Computed values

We ran DFT (r2SCAN) on La3AgAu3 (Imm2) and found that its plasma frequency is 3.25 eV, its rms Fermi velocity is 4.02 ×10⁵ m/s, its resistivity times mean free path is 20.3 ×10⁻¹⁶ Ω m², its lowest plasma frequency is 2.41 eV, its highest plasma frequency is 3.70 eV and its resistivity times mean free path along best axis is 16.1 ×10⁻¹⁶ Ω m².
We ran DFT (r2SCAN) on Ti4Mn5Al (P4/mmm, tetragonal) and found that its plasma frequency is 3.95 eV, its rms Fermi velocity is 3.18 ×10⁵ m/s, its resistivity times mean free path is 11.0 ×10⁻¹⁶ Ω m², its lowest plasma frequency is 2.10 eV, its highest plasma frequency is 4.60 eV and its resistivity times mean free path along best axis is 8.23 ×10⁻¹⁶ Ω m².
When Y3PtSi3 (C2/m, monoclinic) is calculated with DFT (r2SCAN), the plasma frequency is 2.44 eV, the rms Fermi velocity is 2.98 ×10⁵ m/s, the resistivity times mean free path is 26.8 ×10⁻¹⁶ Ω m², the lowest plasma frequency is 2.16 eV, the highest plasma frequency is 2.75 eV and the resistivity times mean free path along best axis is 20.5 ×10⁻¹⁶ Ω m².
We ran DFT (r2SCAN) on CaMgAu (Pnma, orthorhombic) and found that its plasma frequency is 4.55 eV, its rms Fermi velocity is 6.25 ×10⁵ m/s, its resistivity times mean free path is 16.1 ×10⁻¹⁶ Ω m², its lowest plasma frequency is 4.14 eV, its highest plasma frequency is 4.83 eV and its resistivity times mean free path along best axis is 13.5 ×10⁻¹⁶ Ω m².
We ran DFT (r2SCAN) on Th2Au (I4/mcm, tetragonal) and found that its plasma frequency is 3.90 eV, its rms Fermi velocity is 3.75 ×10⁵ m/s, its resistivity times mean free path is 13.3 ×10⁻¹⁶ Ω m², its lowest plasma frequency is 3.63 eV, its highest plasma frequency is 4.38 eV and its resistivity times mean free path along best axis is 11.3 ×10⁻¹⁶ Ω m².
When Cr3Si-type Mo3Pt is calculated with DFT (r2SCAN), the plasma frequency is 4.82 eV, the rms Fermi velocity is 3.80 ×10⁵ m/s and the resistivity times mean free path is 9.60 ×10⁻¹⁶ Ω m².
We ran DFT (r2SCAN) on LaRuGa4 (Cmcm, orthorhombic) and found that its plasma frequency is 3.69 eV, its rms Fermi velocity is 4.77 ×10⁵ m/s, its resistivity times mean free path is 18.7 ×10⁻¹⁶ Ω m², its lowest plasma frequency is 2.46 eV, its highest plasma frequency is 4.91 eV and its resistivity times mean free path along best axis is 10.5 ×10⁻¹⁶ Ω m².
We ran DFT (r2SCAN) on Nb12InSn3 (Pmmm, orthorhombic) and found that its plasma frequency is 3.20 eV, its rms Fermi velocity is 2.24 ×10⁵ m/s, its resistivity times mean free path is 11.9 ×10⁻¹⁶ Ω m², its lowest plasma frequency is 3.16 eV, its highest plasma frequency is 3.27 eV and its resistivity times mean free path along best axis is 11.7 ×10⁻¹⁶ Ω m².
We ran DFT (r2SCAN) on Y3PdIn2Al3 (P-62m, hexagonal) and found that its plasma frequency is 2.84 eV, its rms Fermi velocity is 4.90 ×10⁵ m/s, its resistivity times mean free path is 31.4 ×10⁻¹⁶ Ω m², its lowest plasma frequency is 2.34 eV, its highest plasma frequency is 3.06 eV and its resistivity times mean free path along best axis is 28.5 ×10⁻¹⁶ Ω m².
We ran DFT (r2SCAN) on ScRuAs (P-62m, hexagonal) and found that its plasma frequency is 3.87 eV, its rms Fermi velocity is 5.41 ×10⁵ m/s, its resistivity times mean free path is 18.8 ×10⁻¹⁶ Ω m², its lowest plasma frequency is 1.43 eV, its highest plasma frequency is 6.39 eV and its resistivity times mean free path along best axis is 7.15 ×10⁻¹⁶ Ω m².
When Mg2Rh9Ir (P4/mmm) is calculated with DFT (r2SCAN), the plasma frequency is 4.70 eV, the rms Fermi velocity is 3.45 ×10⁵ m/s, the resistivity times mean free path is 8.39 ×10⁻¹⁶ Ω m², the lowest plasma frequency is 3.53 eV, the highest plasma frequency is 5.18 eV and the resistivity times mean free path along best axis is 6.98 ×10⁻¹⁶ Ω m².
When BaCa3Rh (P6_3/mmc, hexagonal) is calculated with DFT (r2SCAN), the plasma frequency is 2.10 eV, the rms Fermi velocity is 3.26 ×10⁵ m/s, the resistivity times mean free path is 40.9 ×10⁻¹⁶ Ω m², the lowest plasma frequency is 1.66 eV, the highest plasma frequency is 2.78 eV and the resistivity times mean free path along best axis is 24.0 ×10⁻¹⁶ Ω m².
We ran DFT (r2SCAN) on ordered UGa1.5Al0.5 (P6_3/mmc, hexagonal) and found that its plasma frequency is 2.27 eV, its rms Fermi velocity is 3.03 ×10⁵ m/s, its resistivity times mean free path is 34.3 ×10⁻¹⁶ Ω m², its lowest plasma frequency is 2.16 eV, its highest plasma frequency is 2.47 eV and its resistivity times mean free path along best axis is 27.0 ×10⁻¹⁶ Ω m².
When AgPb2IrO6 (R3, rhombohedral) is calculated with DFT (r2SCAN), the plasma frequency is 0.66 eV, the rms Fermi velocity is 1.23 ×10⁵ m/s, the resistivity times mean free path is 157 ×10⁻¹⁶ Ω m², the lowest plasma frequency is 0.54 eV, the highest plasma frequency is 0.71 eV and the resistivity times mean free path along best axis is 138 ×10⁻¹⁶ Ω m².
We ran DFT (r2SCAN) on Au6Zn12Sn (R-3m, rhombohedral) and found that its plasma frequency is 5.31 eV, its rms Fermi velocity is 8.27 ×10⁵ m/s, its resistivity times mean free path is 15.6 ×10⁻¹⁶ Ω m², its lowest plasma frequency is 5.04 eV, its highest plasma frequency is 5.83 eV and its resistivity times mean free path along best axis is 13.3 ×10⁻¹⁶ Ω m².
When Ag9ZnGa2 (P4/mmm, tetragonal) is calculated with DFT (r2SCAN), the plasma frequency is 7.35 eV, the rms Fermi velocity is 10.9 ×10⁵ m/s, the resistivity times mean free path is 10.4 ×10⁻¹⁶ Ω m², the lowest plasma frequency is 6.93 eV, the highest plasma frequency is 7.55 eV and the resistivity times mean free path along best axis is 9.84 ×10⁻¹⁶ Ω m².